DFT results

cubic perovskite CdCsBr3 by SCAN → mean electron effective mass 0.19 m_e
monoclinic ZrO2 in P21/c, -3% biaxial strain in the (001) plane by PBE → mean electron effective mass 2.12 m_e
Li6TeO6 in R-3, +3.6% (0001) biaxial strain, out-of-plane dimension fixed by PBE → mean electron effective mass 0.69 m_e
Ba2OBr2 in Cmmm by RPBE → mean electron effective mass 0.72 m_e
Zn3CdMgS5 in R3m by RPBE → mean electron effective mass 0.20 m_e
Al2TlKF8 in Cmmm, +2% (001) biaxial strain, out-of-plane dimension fixed by PBEsol → mean electron effective mass 0.77 m_e
CdZnSe2 in P63mc, -3% biaxial strain in the (0001) plane by PBEsol → mean electron effective mass 0.07 m_e
Cs3Cl2Br in Immm, [100] axis strained uniaxially by -2.4% by r2SCAN → mean electron effective mass 0.39 m_e
GeSiO4 in I41md, [110] axis strained uniaxially by +0.5% by revPBE+D3(BJ) → mean electron effective mass 0.33 m_e
BiSeI in Pnma, +1.6% axial strain along [010] at fixed cross-section by PBE+D3(BJ) → mean electron effective mass 0.27 m_e
perovskite MgGeO3 in Pnma, +0.5% biaxial strain in the (001) plane by PBEsol → mean electron effective mass 0.37 m_e
TlYTe2 in I4/mcm by PBEsol → mean electron effective mass 0.25 m_e
HfGeSi2O8 in P3m1 by r2SCAN → mean electron effective mass 0.67 m_e
SiO2 in P6222, -4.5% uniaxial strain along [1-100], other dimensions held by PBEsol → mean electron effective mass 0.53 m_e; vs expt.: SiO2 (amorphous): electron mass 0.5 m_e (film, tunnelling effective mass, thermally grown thin oxide, Fowler-Nordheim tunnelling)
Al2Ga3InP6 in Pm by PBE (remark: doubtful) → mean electron effective mass 0.21 m_e
WS2 in P63/mmc by GFN1-xTB (tight binding) (remark: doubtful) → mean electron effective mass 0.87 m_e
Ti2Pb3O7 in I4/mmm, at the lattice parameters of Pb3Zr2O7 by PBE → mean electron effective mass 0.88 m_e
SrPbHf2O6 in Pmm2, on the lattice of BaPbHf2O6 by PBE (remark: doubtful) → mean electron effective mass 1.08 m_e
Ca2Mg2OF6 in Pmmn, +2% biaxial strain in the (001) plane, other dimensions held by PBEsol → mean electron effective mass 0.50 m_e
NbTaLi2O6 in R-3 by PBEsol → mean electron effective mass 0.61 m_e
Zr2CaSrO6 in I-42m by LDA → mean electron effective mass 0.91 m_e
Rb2FBr in P4/mbm, [100] axis strained uniaxially by -0.5% by PBE → mean electron effective mass 0.41 m_e
CdMgGe2O4 in Pm, at the lattice parameters of MgCdSn2O4 by PBE → mean electron effective mass 0.37 m_e
BaSrTi2O6 in Amm2, +1.5% biaxial strain in the (001) plane by PBE → mean electron effective mass 0.65 m_e
SnHfPb2O6 in I4mm, under 4 GPa by PBEsol → mean electron effective mass 0.31 m_e
AlScLa2O6 in P4/mmm by r2SCAN → mean electron effective mass 0.59 m_e
InGaLu2O6 in P-6m2 by LDA → mean electron effective mass 0.34 m_e
ScLuSi2O7 in C2 by optB88-vdW → mean electron effective mass 2.20 m_e
GaInSTe in Pmn21, [100] axis strained uniaxially by -1.5% by revPBE+D3(BJ) (remark: doubtful) → mean electron effective mass 0.25 m_e
Ge3SO6 in Cmcm, under 2 GPa by PBE → mean electron effective mass 0.61 m_e
SnZnSe2 in Pm by BLYP → mean electron effective mass 0.29 m_e
NbTaO5 in Pm, (001) biaxial strain, ε = +2% by PBEsol (remark: doubtful) → mean electron effective mass 0.43 m_e